First-principles data

- gas-phase reaction BH2N(CH3)2 → BH2NCH3 + CH3: CCSD(T)//PBE0-D3(BJ) (remark: not checked against measurements) reaction enthalpy at 298 K 376.7 kJ/mol